DFT results

HSE12 predicts that Mo₆BiSe₈ (R3̄) has a mean density of states in a window of roughly ±0.4 eV centred on EF of 0.279 states/eV per atom.
TM predicts that a (112̄0) slab of HgSbAs (R3m) (5.8 Å thin film) has an electron affinity (EA) of 4.41 eV.
DFT (PBEsol) predicts that MgPbSe₂ (R3m) has a hole conductivity effective mass (directional harmonic mean) of 0.385 m0, an arithmetic mean of the Voigt and Reuss shear moduli of 25.56 GPa, a VRH-averaged elastic modulus E of 66.68 GPa, an elastic constant C11 of 80.44 GPa and an elastic constant C12 of 42.38 GPa.
r2SCAN meta-GGA gives Pb3CdSeTe3 (Amm2) (remark: doubtful: the gap is so narrow that the bands may be inverted) a CBM effective mass of 0.20 m0.
HSE06 hybrid DFT gives a (112̄0) slab of Hf₂ZrNbN₄ (R3̄m) (7.9 Å thin film) a mean density of states in a window of roughly ±0.2 eV centred on EF of 0.370 states/eV per atom.
BEEF-vdW gives a Mn atom occupying an Ir lattice site (Mn(Ir)) in L12 TiIr₃ (Pm3̄m) (1-in-24 replacement) a mean density of states in a window of roughly ±0.4 eV centred on EF of 0.748 states/eV per atom, a spin polarization near EF of -0.96 %, a total spin moment ms of the cell of 2.74 μ_B and a max. atomic spin moment ms of 2.896 μ_B.
r2SCAN meta-GGA predicts that a Co atom occupying a Ni lattice site (Co(Ni)) (site 1 of 2) in TiNi₂ (P6₃/mmc) (1-in-24 replacement) has a ΔE_sub of 0.40 eV.
r²SCAN+D4+SOC predicts that the (11-20) surface of LiSrP (P-6m2) (10.6 Å film) has an E_vac − E_VBM of 3.14 eV.
HISS predicts that a Cr atom occupying a Mn lattice site (Cr(Mn)) in TaMn₄Rh (F4̄3m) (1-in-16 replacement) (remark: doubtful: the average over energy may be far from the value at the Fermi level itself, and can even change the other way) has a mean density of states in a window of roughly ±0.4 eV centred on EF of 0.418 states/eV per atom.
DFT (PBEsol) predicts that a neutral I vacancy (V(I)) in K₂TeBr₄I₂ (C2/m) (cell size N_atoms = 36) has a computed HOMO-LUMO gap of 0.390 eV.
SCAN+rVV10 predicts that InGa2P2Sb (Cm) (remark: doubtful: it includes the strain energy of another functional's geometry) has a heat of formation of -0.27 eV per atom.
DFT-LDA predicts that a neutral Sb-on-Ga antisite (site 4 of 6) in Ga6AlSb7 (Cm) (42-atom cell) (remark: doubtful) has a total spin moment ms of the cell of 0.378 μ_B and a max. atomic spin moment ms of 0.085 μ_B.
r2SCAN meta-GGA gives Ti₅Ge₃ (P6₃/mcm) a unit-cell parameter a of 7.547 angstrom and a lattice constant c of 5.198 angstrom. Experiment gives it a = 7.552, c = 5.234 Å (Mn5Si3 type (D8_8), X-ray diffraction).
HSE06 hybrid DFT gives Sn substituting for Al (next to 1 Al, 10 Fe and 3 Ga) in Fe7GaAl4 (P-3m1) (1 in 12) (remark: doubtful: the run may have ended in a false, metastable or unconverged electronic or spin state) a mean density of states in a window of roughly ±0.4 eV centred on EF of 0.266 states/eV per atom, a spin polarization near EF of -33.93 %, a total spin moment ms of the cell of 51.99 μ_B and a max. atomic spin moment ms of 2.856 μ_B.
DFT-LDA predicts that a (010) slab of BaO₃ (Aea2) (14.3 Å thin film) has an electron affinity (EA) of 2.28 eV.
DFT (PBEsol) predicts that a (100) slab of Ag₃Cu₄ (I4/mmm) (7.1 Å thin film) has a specific surface energy of 1.48 J/m2.